When Cl₆Eu₂Sn [Immm, no. 71] is calculated with r²SCAN+rVV10 (remark: the magnetic order is undecided), the magnetic moment is 1.56 μB/atom.
When Ba₂H₅Ir [Pmn2₁, no. 31] is calculated with r²SCAN+rVV10, the magnetic moment is 0.00 μB/atom.
When KLaGe4 [P-3m1] is calculated with r2SCAN, the magnetic moment is 0.00 μB/atom.
When CaF₄Zn [I4/mcm, no. 140] is calculated with r2SCAN, the magnetic moment is 0.00 μB/atom.